Q: What does r2SCAN+rVV10 give for an α-In2Se3-type monolayer of Ga2Se3 in its polar form (the polar form is taken with its fourfold metal below and sixfold above, in an applied vertical field D/ε0, positive upward, atoms held fixed) (remark: not checked against measurements)?
A: The out-of-plane electronic polarizability per area over ε0 (slope of the potential step against the field) is 8.08 Å.

Task: estimate the rev-vdW-DF2 result for CH4 adsorbed on Al-terminated θ-CuAl2(001) precovered with 4.1 CH3 per nm² (1.46 nm² cell) (remark: the surface itself rearranges).
Answer: net Bader charge on the adsorbate -0.03 e, work function change on adsorption -0.13 eV and highest harmonic wavenumber of the adsorbate 3055 cm-1

Q: What does RPBE//rev-vdW-DF2 give for AlClF₂* → AlF₂* + Cl* on the Al-terminated Al₃Ta(110) surface (remark: this method puts whole depositions too far uphill)?
A: The reaction energy (each species adsorbed separately) is 0.61 eV.

Task: estimate the RPBE//r2SCAN+rVV10 result for the reaction Si-H* + Hf(NMe2)4 → Si-Hf(NMe2)3* + HNMe2 (ligand exchange on a hydrogen-ended surface) on 4H-SiC(0001), with one H on each top Si atom (0.98 nm² supercell) (remark: not checked against measurements; on the hexagonally stacked one of this polytype's two terraces).
Answer: adsorption energy before reaction (negative if bound) 0.51 eV and reaction energy (from the separated reactants to the separated products) 1.42 eV

Q: What does B2GP-PLYP-D3(BJ)//ωB97X-D3(BJ) give for the gas-phase ion-pair formation e⁻ + In(EtCp)Me2 → InMe2⁺ + EtCp⁻ + e⁻ (remark: not checked against measurements)?
A: The thermochemical threshold energy at 0 K is 6.73 eV.

Q: What does r2SCAN+rVV10 on rescaled rev-vdW-DF2 geometries give for one hafnium atom incorporated on the molybdenum sublattice of Mo₃Si at 1.5 Å below the silicon-terminated (110) face (remark: the same calculation in rev-vdW-DF2 missed its lab check on pure metals)?
A: The substitution energy (Hf taken from solid Hf, Mo returned to solid Mo) is -0.29 eV and the segregation energy (from the like site 4.1 Å deep, negative if this site is favored) is -0.12 eV.

Task: estimate the HSE06 result for an iron interstitial in monoclinic hafnium dioxide [P2₁/c] (Δμi = 0 for all elements, relative to the elemental phases) (remark: a lower state may be missing; a hybrid suits this metal reservoir poorly; not checked against measurements).
Answer: formation energy with Fermi level in mid gap 1.73 eV, most stable charge with Fermi level in mid gap 2 e, formation energy with Fermi level at valence band top (charge +4) -5.81 eV, formation energy with Fermi level at valence band top (charge +3) -5.68 eV, formation energy with Fermi level at valence band top (charge +2) -3.96 eV and formation energy with Fermi level at valence band top (charge +1) -0.50 eV

Q: What does PBE0-D3(BJ) give for gaseous TaCl4(OCH2CF3)?
A: The shortest Ta-Cl distance (centre to ligand) is 2.267 Å, the longest Ta-Cl distance (centre to ligand) is 2.322 Å, the Ta-O distance (centre to ligand) is 1.866 Å, the intrinsic atomic orbital charge on the central Ta is 1.41 e and the Bader charge on the central Ta is 2.69 e.

Task: estimate the HSE06 on r2SCAN geometries result for a Ga atom (bonded to 5 O; to 4 O without the defect; 3.67 Å from the defect) at an O vacancy (charge 0; the missing O was bonded to 2 In and 1 Zn; nearest metals In at 1.8 Å, In at 1.9 Å, Zn at 2.0 Å, Ga at 3.0 Å and Zn at 3.4 Å) in a-InGaZnO₄ obtained at a quenching rate of 3 K ps⁻¹ (remark: such values missed their lab check; a learned potential made the glass).
Answer: quadrupole coupling C_Q of ⁷¹Ga -15.9 MHz

Q: What does scalar-relativistic MP2 give for a two-atom system of uncharged Y and Cs in free space (lowest state found, referenced to the free atoms) (remark: not checked against measurements)?
A: The interaction energy (0.8 Å apart) is 635.7 eV, the interaction energy (0.9 Å apart) is 412.3 eV, the interaction energy (1 Å apart) is 279.8 eV, the interaction energy (1.1 Å apart) is 193.9 eV, the interaction energy (1.2 Å apart) is 135.5 eV and the interaction energy (1.3 Å apart) is 96.49 eV.

Q: What does transition-state theory on ωB97M-V//PBE0-D3(BJ) give for the gas-phase reaction MoO2Cl2 + HF → MoO2FCl + HCl (remark: not checked against measurements; the barrier from the reactants' complex may be much higher)?
A: The log10 of the rate per molecule in s⁻¹ under 100 Pa of the co-reactant (200 °C) is -1.8, the log10 of the rate per molecule in s⁻¹ under 100 Pa of the co-reactant (300 °C) is -1.0 and the log10 of the rate per molecule in s⁻¹ under 100 Pa of the co-reactant (400 °C) is -0.5.

Task: estimate the LDA result for polar orthorhombic (Pca21) HfO2 with Si on 6.25% of the cation sites, with the dopants filling adjacent cation planes in turn, normal to the polar phase's b axis (stress-free, Hf30Si2O64 cell, uniform polarization reversal with oxygen crossing the cation planes, through Pbcm) (remark: not checked against measurements).
Answer: switching barrier 182.5 meV per formula unit, energy of the reversed state relative to the start, with the dopants left in place 5.6 meV per formula unit and spontaneous polarization (half the charge switched along c) 76.9 μC/cm²

Task: estimate the HSE06 result for Mo on S's site in free-standing monolayer MoS2 (2H) under 2% biaxial compression (remark: such sites, shapes and spins missed their lab check).
Answer: net spin moment (charge +1) 1 μB, net spin moment (charge 0) 2 μB and net spin moment (charge -1) 3 μB

Task: estimate the PBEsol result for diffusion of the Al self-interstitial along the Σ7 (321)[-111] symmetric tilt grain boundary in CsCl-type NiAl (remark: not checked against measurements; a path might leave an antisite behind; may depend on the cell's width; the defect's lowest form includes an antisite, and might come apart).
Answer: migration barrier in the easiest direction minus the bulk's 0.69 eV and migration barrier in the easiest direction minus the bulk's, plus the segregation energy -3.23 eV

Q: What does HSE06 at r2SCAN's lattice give for a substitutional tellurium impurity next to a substitutional carbon impurity in silicon (charge +1, C3v symmetry, local vibrational mode: the only one, 2-fold degenerate)?
A: The harmonic wavenumber (64-site cell, one k-point) is 725 cm-1.

Q: What does r2SCAN give for an O atom (bonded to 2 Ga and 1 Zn at 1.84 to 1.94 Å) in non-crystalline In–Ga–Zn oxide with [In]:[Ga]:[Zn] = 1:3:2 (pristine, quenched model 2) (remark: such values missed their lab check; a learned potential made the glass)?
A: The quadrupole coupling C_Q of ¹⁷O is 4.51 MHz and the field-gradient asymmetry η is 0.23.

Task: estimate the r2SCAN result for Au on Si's site in alpha-quartz SiO2 [P3221] (charge -1) (remark: such values missed their lab check).
Answer: initial-state O 1s binding-energy shift from the perfect crystal (one atom 3.1 Å from the defect's centre, the higher in value of 2 sorts there) -0.73 eV, initial-state O 1s binding-energy shift from the perfect crystal (one atom 3.3 Å from the defect's centre) -1.08 eV, initial-state O 1s binding-energy shift from the perfect crystal (one atom 3.9 Å from the defect's centre, the lower in value of 2 sorts there) -0.66 eV and initial-state O 1s binding-energy shift from the perfect crystal (one atom 3.9 Å from the defect's centre, the higher in value of 2 sorts there) -0.54 eV

Q: What does r2SCAN-D4//ωB97X-D3(BJ) give for the gas-phase dissociative ionization e⁻ + AlHCl2 → AlHCl + Cl⁺ + 2 e⁻ (remark: not checked against measurements)?
A: The thermochemical threshold energy at 0 K is 18.00 eV.

Task: estimate the transition-state theory on r2SCAN+rVV10 result for the reaction NH3(g) → NH2* + H* (dissociative adsorption; NH2 goes to the Ga atom and H to the N atom) at two bonded surface atoms (bare Ga and bare N) on clean GaN(11-20) (1.14 nm² cell) (remark: this method missed its lab check on barriers).
Answer: log10 of the rate of crossing the barrier in s⁻¹ (from the gas at 1 Torr, per free site, 700 °C) 4.4, log10 of the rate of crossing the barrier in s⁻¹ (from the gas at 1 Torr, per free site, 900 °C) 4.2, log10 of the rate of crossing the barrier in s⁻¹ (from the gas at 1 Torr, per free site, 1100 °C) 4.0, log10 of the rate constant of crossing the barrier in s⁻¹ (from the adsorbed state, 700 °C) 6.8, log10 of the rate constant of crossing the barrier in s⁻¹ (from the adsorbed state, 900 °C) 8.0 and log10 of the rate constant of crossing the barrier in s⁻¹ (from the adsorbed state, 1100 °C) 8.8

Task: estimate the r2SCAN result for an O atom (bonded to 2 In and 1 Ga; 3.51 Å from the defect) at interstitial H (charge +1; as a hydroxyl; nearest metals Ga at 2.3 Å, Ga at 2.5 Å, Zn at 2.7 Å, Ga at 3.3 Å and In at 3.3 Å) in non-crystalline In–Ga–Zn oxide with [In]:[Ga]:[Zn] = 2:1:2 (remark: not checked against measurements; a learned potential made the glass; includes a lasting rearrangement of the glass; without the cell's charged background, about 0.2 eV higher per unit of positive charge; with the core hole its sign may differ).
Answer: initial-state O 1s binding-energy shift (relative to its element's mean in the defect-free film) 0.03 eV and initial-state O 1s binding-energy shift (relative to the same atom without the defect) 0.10 eV

Task: estimate the rev-vdW-DF2 result for Mo in place of one Si atom 3.0 Å below the Co/Si-terminated CoSi(100) surface (remark: this method missed its lab check on pure metals; the clean slab may be magnetic).
Answer: substitution energy (Mo taken from solid Mo, Si returned to solid Si) 1.96 eV

Q: What does r2SCAN give for O_i in a-In-Zn-O (In:Zn = 1:1) (charge 0, as a peroxide ion, with O bonded to Zn at 2.08 Å, In at 2.18 Å, and O bonded to Zn at 1.96 Å, In at 2.19 Å, Zn at 2.36 Å) (remark: a learned potential made the glass)?
A: The O-O bond length is 1.472 Å, the highest harmonic wavenumber of the defect's atoms, with the host held is 894 cm-1 and the mean Bader charge of that O is -0.71 e.

Task: estimate the rev-vdW-DF2 result for the reaction Ru(cyclo[CH2CHCHCHCHCH])(cymene)* → Ru(cymene)* + cyclo[CH2CHCHCHCHCH]* on Ru(10-11) (cymene: p-cymene) (remark: this method puts whole depositions too far uphill).
Answer: reaction energy (each species adsorbed separately) -0.47 eV

Task: estimate the RPBE//rev-vdW-DF2 result for loss of one H from AlH₂(N(CH₃)₃)* to form AlH(N(CH₃)₃)* and H* on nickel (111).
Answer: activation barrier from the adsorbed reactant 0.01 eV

Q: What does r2SCAN+rVV10 give for the reaction C2H3O2* + H2 → AcOH + H* at a full inhibitor layer of acetic acid (bound by AcOH + OH* → C2H3O2* + H2O; 4.1 per nm²) on a-TiO₂ (4.1 OH/nm²) (surface cell area 1.46 nm²) (remark: one patch of a glass that a learned potential made)?
A: The length of the new H-Ti bond in the product is 1.71 Å.

Task: estimate the RPBE//rev-vdW-DF2 result for the decomposition of surface-bound CH₃CH₂C to surface-bound CH₃CHC and hydrogen adatom on Ir(211).
Answer: activation barrier from the adsorbed reactant 0.58 eV

Task: estimate the ωB97X-D3(BJ) result for a reaction intermediate of Ir(CH₂CHCH₂)(CO)₃(g) + SiH₄(g) → Ir(SiH₃)(CO)₃(g) + CH₃CHCH₂(g) (singlet, with only the breaking Ir–C and forming Ir–Si bonds present among the reacting bonds).
Answer: entropy at 298 K and 1 bar relative to the separated reactants -132.9 J/(mol K), Ir-H distance (additional bond between the two reactants) 1.62 Å, Ir-H Mayer bond order (additional bond between the two reactants) 0.75 and total Hirshfeld charge on the first reactant's atoms 0.14 e

Q: What does rev-vdW-DF2 with HSE06 band edges give for Cl on Se's site in cristobalite-like GeSe2 [I-42d] (with the pure elements as reservoirs) (remark: not checked against measurements)?
A: The formation energy with Fermi level in mid gap is -0.12 eV and the most stable charge with Fermi level in mid gap is 1 e.

Task: estimate the RPBE//rev-vdW-DF2 result for the reaction Co(EtCp)* → Co* + (EtCp)* on Co(0001) (remark: the saddle has no imaginary mode on a rigid slab).
Answer: activation barrier from the adsorbed reactant 1.38 eV

Q: What does CCSD(T)//ωB97X-D3(BJ) give for the gas-phase dissociative electron attachment e⁻ + C6H5F → C6H4F (SMILES Fc1[c]cccc1) + H⁻ (parent molecule: fluorobenzene) (remark: not checked against measurements)?
A: The thermochemical threshold energy at 0 K is 4.19 eV.

Task: estimate the r2SCAN+rVV10//rev-vdW-DF2 result for Ir(CH₂CHCH₂)₃* + H* → Ir(CH₂CHCH₂)₂* + CH₃CHCH₂* on the Si-terminated IrSi(011) surface (b < a < c) (remark: the same calculation in rev-vdW-DF2 missed its lab check; DFT didn't follow the whole path).
Answer: activation barrier from the separately adsorbed reactants 1.09 eV

Q: What does r2SCAN with semicore states give for an O atom (bonded to 2 In and 1 Ga at 1.80 to 2.12 Å) in a-In-Ga-O (cation ratio In:Ga = 3:1) (pristine, quenched model 3) (remark: such values missed their lab check; a learned potential made the glass)?
A: The quadrupole coupling C_Q of ¹⁷O is 5.22 MHz.